1. HfSn2S5Se, freestanding sheet, biaxially strained in plane by +2.4%: DFT (PBEsol) EA 5.7 eV
2. ordered NiGe0.25Si0.75 (space group #6), +1.6% biaxial (001) strain at constant perpendicular cell length: DFT (PBE) mean nearest-neighbour distance 2.322 Å, shortest Si nearest-neighbour distance 2.297 Å, maximum first-shell bond length around silicon 2.798 Å